Calculated properties

## aqueous conversion of [Mn(C3H2O4)(H2O)4] (octahedral, sextet, ligand bound by 2 carboxyl O) to [Mn(C3H2O4)(H2O)5] (octahedral, sextet, ligand bound by 1 carboxyl O), balanced by liquid water; ligand, in any protonation state: malonate
PBE0-D3(BJ)/SMD//B3LYP-D4 with no outer waters results
remark: not checked against measurements
standard Gibbs energy change at 25 °C: 20.5 kJ mol⁻¹

## aqueous conversion of [Zn(H2NSO3)(H2O)5]⁺ (octahedral, singlet, ligand bound by 1 amide N) to [Zn(H2NSO3)(H2O)4]⁺ (trigonal bipyramidal, singlet, ligand bound by 1 amide N), balanced by liquid water; ligand, in any protonation state: sulfamate
LC-ωPBE-D3(BJ)/SMD//B3LYP-D4 with no outer waters results
remark: not checked against measurements
standard Gibbs energy change at 25 °C: 9.0 kJ mol⁻¹

## the aqueous conversion of [NbO(C4H4O6)(OH)2]⁻ (octahedral, singlet, ligand bound by 1 alcohol OH and 2 carboxyl O, protonated at alcohol O and coordinated alcohol O) to [NbO(C4H4O6)(OH)2]⁻ (octahedral, singlet, ligand bound by 1 alcohol O and 2 carboxyl O, protonated at alcohol O and carboxyl O), ligand, in any protonation state: L-tartrate
ωB97M-V/SMD//B3LYP-D4 with 12 explicit outer waters and a learned potential's vibrations results
remark: not checked against measurements; unsure by about 10 kJ/mol
standard Gibbs energy change at 25 °C: 5.0 kJ mol⁻¹

## aqueous conversion of [HfF2(OH)3(H2O)]⁻ (octahedral, singlet) to [HfF2(OH)3(H2O)2]⁻ (pentagonal bipyramidal, singlet), atom balance closed with H2O(liq)
ωB97M-V/SMD//B3LYP-D4 with 12 explicit outer waters and a learned potential's vibrations results
remark: not checked against measurements; unsure by about 10 kJ/mol
standard Gibbs energy change at 25 °C: 30.0 kJ mol⁻¹

## the aqueous conversion of [Pb(C2O4)(H2O)3] (square pyramidal, singlet, ligand bound by 2 carboxyl O) to [Pb(C2O4)(H2O)4] (octahedral, singlet, ligand bound by 2 carboxyl O), balanced by liquid water; ligand, in any protonation state: oxalate
ωB97M-V/SMD//B3LYP-D4 with 12 explicit outer waters and a learned potential's vibrations results
remark: not checked against measurements; unsure by about 10 kJ/mol
standard Gibbs energy change at 25 °C: 11.0 kJ mol⁻¹

## aqueous conversion of [Ce(C4H4O6)(H2O)6]²⁺ (square antiprismatic, singlet, ligand bound by 1 alcohol O and 1 carboxyl O, protonated at alcohol O and carboxyl O) to [Ce(C4H4O6)(H2O)6]²⁺ (capped square antiprismatic, singlet, ligand bound by 1 alcohol O, 1 alcohol OH and 1 carboxyl O, protonated at carboxyl O and coordinated alcohol O), ligand, in any protonation state: L-tartrate
r2SCAN-D4/SMD//B3LYP-D4 with no outer waters results
remark: not checked against measurements
standard Gibbs energy change at 25 °C: 8.1 kJ mol⁻¹

## aqueous conversion of [Pb(H2PO4)(H2O)4]⁺ (roughly square pyramidal, singlet, ligand bound by 1 phosphoryl O, protonated at phosphoryl O ×2) to [Pb(H2PO4)(H2O)5]⁺ (pentagonal pyramidal, singlet, ligand bound by 1 phosphoryl O, protonated at phosphoryl O ×2), balanced by liquid water; ligand, in any protonation state: phosphate
r2SCAN-D4/SMD//B3LYP-D4 with no outer waters results
remark: not checked against measurements
standard Gibbs energy change at 25 °C: 4.0 kJ mol⁻¹

## aqueous conversion of [Sb(NO3)(OH)2(H2O)2] (distorted square pyramidal, singlet, ligand bound by 1 O) to [Sb(NO3)(OH)2] (trigonal pyramidal, singlet, ligand bound by 1 O), balanced by liquid water; ligand, in any protonation state: nitrate
LC-ωPBE-D3(BJ)/SMD//B3LYP-D4 with no outer waters results
remark: not checked against measurements
standard Gibbs energy change at 25 °C: -22.1 kJ mol⁻¹

## aqueous conversion of [Co(C6H4O2)2]²⁻ (distorted tetrahedral, quartet, ligand bound by 4 phenolic O) to [Co(C6H4O2)(C6H5O2)(OH)]²⁻ (tetrahedral, quartet, ligand bound by 3 phenolic O, protonated at phenolic O), balanced by liquid water; ligand, in any protonation state: catecholate
PBE0-D3(BJ)/SMD//B3LYP-D4 with no outer waters results
remark: not checked against measurements
standard Gibbs energy change at 25 °C: 21.6 kJ mol⁻¹

## aqueous conversion of [Ba(C6H5O7)(H2O)5]⁻ (distorted dodecahedral, singlet, ligand bound by 1 alcohol OH and 2 carboxyl O, protonated at coordinated alcohol O) to [Ba(C6H5O7)(H2O)6]⁻ (capped square antiprismatic, singlet, ligand bound by 1 alcohol OH and 2 carboxyl O, protonated at coordinated alcohol O), balanced by liquid water; ligand, in any protonation state: citrate
LC-ωPBE-D3(BJ)/SMD//B3LYP-D4 with no outer waters results
remark: not checked against measurements
standard Gibbs energy change at 25 °C: 20.3 kJ mol⁻¹

## aqueous conversion of [WO(HO2)(O2)2(H2O)]⁻ (distorted pentagonal bipyramidal, singlet, ligand bound by 5 O, protonated at O) to [WO(H2O2)(O2)2(OH)]⁻ (pentagonal bipyramidal, singlet, ligand bound by 4 O and 1 OH, protonated at O and coordinated O), balanced by liquid water; ligand, in any protonation state: peroxide
PBE0-D3(BJ)/SMD//B3LYP-D4 with no outer waters results
remark: not checked against measurements; a structure keeps a stray imaginary mode
standard Gibbs energy change at 25 °C: -0.4 kJ mol⁻¹

## aqueous conversion of [Co(HO2)2(H2O)3] (trigonal bipyramidal, quartet, ligand bound by 2 O, protonated at O ×2) to [Co(HO2)2(H2O)2] (tetrahedral, quartet, ligand bound by 2 O, protonated at O ×2), balanced by liquid water; ligand, in any protonation state: peroxide
PBE0-D3(BJ)/SMD//B3LYP-D4 with no outer waters results
remark: not checked against measurements
standard Gibbs energy change at 25 °C: 8.8 kJ mol⁻¹

## aqueous conversion of [Hf(NO3)(OH)(H2O)5]²⁺ (dodecahedral, singlet, ligand bound by 2 O) to [Hf(NO3)(OH)(H2O)4]²⁺ (pentagonal bipyramidal, singlet, ligand bound by 2 O), balanced by liquid water; ligand, in any protonation state: nitrate
LC-ωPBE-D3(BJ)/SMD//B3LYP-D4 with no outer waters results
remark: not checked against measurements
standard Gibbs energy change at 25 °C: -10.3 kJ mol⁻¹

## aqueous conversion of [LaF3(OH)(H2O)3]⁻ (capped octahedral, singlet) to [LaF3(OH)(H2O)3]⁻ (capped trigonal prismatic, singlet)
ωB97M-V/SMD//B3LYP-D4 with 12 explicit outer waters and a learned potential's vibrations results
remark: not checked against measurements; unsure by about 10 kJ/mol
standard Gibbs energy change at 25 °C: 5.0 kJ mol⁻¹

## aqueous conversion of [Zn(C2H4NO2)(H2O)4]⁺ (octahedral, singlet, ligand bound by 1 amine N and 1 carboxyl O) to [Zn(C2H4NO2)(H2O)2]⁺ (tetrahedral, singlet, ligand bound by 1 amine N and 1 carboxyl O), balanced by liquid water; ligand, in any protonation state: glycinate
ωB97M-V/SMD//B3LYP-D4 with no outer waters results
remark: not checked against measurements
standard Gibbs energy change at 25 °C: 18.8 kJ mol⁻¹

## aqueous conversion of [Pb(SO4)(H2O)3] (distorted seesaw, singlet, ligand bound by 1 sulfuryl O) to [Pb(SO4)(H2O)4] (square pyramidal, singlet, ligand bound by 1 sulfuryl O), balanced by liquid water; ligand, in any protonation state: sulfate
PBE0-D3(BJ)/SMD//B3LYP-D4 with no outer waters results
remark: not checked against measurements
standard Gibbs energy change at 25 °C: 9.9 kJ mol⁻¹